DFT results

Mo₃Al [Pm-3n], Cr₃Si prototype, fully relaxed shear in the (001)[010] slip system by DFT (r2SCAN) => bond distance r_Mo–Al (bond with the largest elongation, shear strain 0%) 2.765 Å, bond distance r_Mo–Al (bond with the largest elongation, shear strain 1.4%) 2.778 Å, bond distance r_Mo–Al (bond with the largest elongation, shear strain 3.5%) 2.800 Å, bond distance r_Mo–Al (bond with the largest elongation, shear strain 7%) 2.838 Å, bond distance r_Mo–Al (bond with the largest elongation, shear strain 10.5%) 2.881 Å, bond distance r_Mo–Al (bond with the largest elongation, shear strain 14%) 2.926 Å